Calculated properties

According to ωB97M-V//ωB97X-D3(BJ), gaseous ScH(OiPr)2 (name: hydridodiisopropoxoscandium) has a contribution of hydrogen 1s atomic orbitals to the molecular orbital that loses an electron on vertical ionization of 66 %, a contribution of scandium 4s atomic orbitals to the molecular orbital that loses an electron on vertical ionization of 11 %, a contribution of oxygen 2p atomic orbitals to the molecular orbital that loses an electron on vertical ionization of 10 %, a contribution of scandium 3d atomic orbitals to the molecular orbital that loses an electron on vertical ionization of 6 %, a hole-orbital weight outside the occupied free-atom shells (vertical ionization) of 4 % and an rms radius of the orbital vacated by ionization without geometry relaxation of 1.6 Å.